Q: What does r2SCAN meta-GGA give for V3CoNi2Si3 in Amm2, orthorhombic?
A: The formation enthalpy is -0.6 eV atom⁻¹.

Q: What does r2SCAN meta-GGA give for Pd2CoSi in Pnma, orthorhombic?
A: The D_calc is 9.07 g/cm^3, the energy relative to competing phases is 174 meV atom⁻¹, the E_coh is 4.74 eV atom⁻¹ and the DOS at the Fermi level is 0.35 per eV per atom.

Q: What does diffusion Monte Carlo on cohesion (with LDA's fixed nodes) give for Na2BaMgI6 in P2_1, monoclinic?
A: The atomisation energy per atom calculated with diffusion QMC is 2.95 eV atom⁻¹.

Q: What does r2SCAN meta-GGA give for CsPtGe in Cmce, orthorhombic?
A: The formation enthalpy is -0.5 eV atom⁻¹.

Q: What does r2SCAN meta-GGA give for BaAgZnO3 in C2/m, monoclinic?
A: The magnetic moment per atom is 0.0 μB/atom.

Task: estimate the r2SCAN+rVV10 result for CuGaSn2O6 in C2/m, monoclinic (spin polarization neglected).
Answer: D_calc 6.50 g/cm^3, E_coh 4.85 eV atom⁻¹ and DOS at the Fermi level 0.019 per eV per atom

Task: estimate the r2SCAN meta-GGA result for MnFeSi5 in P2_1/m, monoclinic.
Answer: D_calc 4.39 g/cm^3, energy relative to competing phases 88 meV atom⁻¹, E_coh 4.60 eV atom⁻¹ and DOS at the Fermi level 0.25 per eV per atom

Task: estimate the r2SCAN+rVV10 result for WFeBi2 in P4/nmm, tetragonal.
Answer: formation enthalpy 0.1 eV atom⁻¹

Q: What does r2SCAN meta-GGA give for Ti9Mo3Al4 in Pmm2?
A: The cell volume per atom is 16 Å³/atom.

Task: estimate the r2SCAN+rVV10 result for the HgBeTe2 (110) surface in Pna2_1, orthorhombic.
Answer: specific surface energy 0.3 J m-2

Task: estimate the r2SCAN+rVV10 result for TaC2O6 in Imma, orthorhombic.
Answer: D_calc 4.31 g/cm^3, energy relative to competing phases 55 meV atom⁻¹ and E_coh 6.51 eV atom⁻¹

Q: What does r2SCAN meta-GGA give for NiAs-type nickel(II) telluride (remark: the magnetic order is undecided)?
A: The largest atom-resolved magnetic moment is 0.46 μ_B, the magnetization is 0.00 T, the spin polarization ratio at the Fermi energy (absolute value) is 0.00 % and the lowest energy among non-FM spin configurations, referenced to FM is -2 meV per magnetic atom.

Q: What does r2SCAN meta-GGA give for the (101) surface of CrSi2 in I4/mmm (no spin)?
A: The work function φ is 5.0 eV.
In the lab, CrSi2 (C40, P6222) shows a work function of 3.9 eV.

Task: estimate the r2SCAN+DMFT at 600 K, paramagnetic result for Li4Ni3Mn3Nb2O16 in P1 (double counting: following, bands: r2scan, kelvin: 600).
Answer: PM-phase electronic gap within DMFT 2.7 eV, maximum persistent local magnetic moment along one axis in the paramagnetic state (DMFT) 2.94 μ_B and largest DMFT instantaneous on-site magnetic moment (z component) 3.11 μ_B

Task: estimate the r2SCAN+U result for Au2ZrTiO5 in P-1, triclinic.
Answer: magnetic moment per atom 0.0 μB/atom

Task: estimate the HSE06 hybrid DFT result for Ca(BrO3)2 in P-3, trigonal.
Answer: theoretical band gap Eg 6.1 eV

Task: estimate the r2SCAN meta-GGA result for ZrFe5Ge in P4/nmm (remark: the magnetic order is undecided).
Answer: magnetic moment per atom 1.9 μB/atom

Task: estimate the r2SCAN meta-GGA result for MnScN2 in P-4b2, tetragonal.
Answer: cell volume per atom 10 Å³/atom

Task: estimate the r2SCAN meta-GGA result for Ni2Pt3 in P4_132, cubic.
Answer: largest atom-resolved magnetic moment 1.01 μ_B, magnetization 0.49 T and spin polarization ratio at the Fermi energy (absolute value) 43 %

Q: What does r2SCAN meta-GGA give for LaMnPd6 in Fm-3m, cubic?
A: The shear modulus is 44 GPa and the modulus of elasticity is 119 GPa.

Q: What does r2SCAN meta-GGA give for GeTc2O6 in P-31m, trigonal?
A: The formation enthalpy is -1.7 eV atom⁻¹.

Q: What does r2SCAN meta-GGA give for NiTh4N3 in Cmcm?
A: The shear modulus is 70 GPa and the modulus of elasticity is 181 GPa.

Task: estimate the HSE06+D3 result for HfSbSiSe6 in P-1, triclinic.
Answer: theoretical band gap Eg 0.0 eV

Q: What does r2SCAN meta-GGA give for the TiCrAs (11-22) surface in P-62m, hexagonal?
A: The specific surface energy is 1.6 J m-2.

Q: What does r2SCAN+rVV10 give for InAlNbSe5 in Pc, monoclinic?
A: The D_calc is 5.05 g/cm^3, the energy relative to competing phases is 38 meV atom⁻¹ and the E_coh is 4.20 eV atom⁻¹.

Q: What does derived from the RPA on formation and cohesion (on r2SCAN's orbitals) give for Sc2Sn in P-62m, hexagonal?
A: The RPA-calculated compound formation energy ΔEf per Sn is -1.59 eV.

Q: What does r2SCAN+DMFT at 600 K with a fixed double counting, paramagnetic give for Ti2NbCr3Si3 in Amm2, orthorhombic (double counting: fixed, bands: r2scan, kelvin: 600)?
A: The energy gap from paramagnetic DMFT is 0.0 eV, the maximum persistent local magnetic moment along one axis in the paramagnetic state (DMFT) is 0.80 μ_B and the largest DMFT instantaneous on-site magnetic moment (z component) is 2.11 μ_B.

Task: estimate the r2SCAN meta-GGA result for Ca3Co13C2 in P6/mmm.
Answer: D_calc 6.59 g/cm^3, energy relative to competing phases 153 meV atom⁻¹, E_coh 4.51 eV atom⁻¹ and DOS at the Fermi level 0.96 per eV per atom

Q: What does r2SCAN meta-GGA give for ZrNb2O5 in P6_3mc, hexagonal?
A: The cell volume per atom is 11 Å³/atom.

Task: estimate the r2SCAN meta-GGA result for a (312) slab of dinickel boride (Ni2B) in I4/mcm, tetragonal (spin polarization neglected).
Answer: specific surface energy 2.5 J m-2

Task: estimate the r2SCAN meta-GGA result for FeOs in P4/nmm.
Answer: μ_0M (r2SCAN) 1.43 T, anisotropy field μ0H_A (self-consistent r2SCAN) -19.1 T, (BH)max upper limit (r2SCAN, self-consistent) 0 kJ/m³ and hardness parameter κ from self-consistent r2SCAN calculations 0.00

Q: What does r2SCAN+DMFT at 600 K with a fixed double counting, paramagnetic give for Li2CoN in Immm (double counting: fixed, bands: r2scan, kelvin: 600)?
A: The energy gap from paramagnetic DMFT is 0.0 eV, the maximum persistent local magnetic moment along one axis in the paramagnetic state (DMFT) is 0.85 μ_B and the largest DMFT instantaneous on-site magnetic moment (z component) is 1.59 μ_B.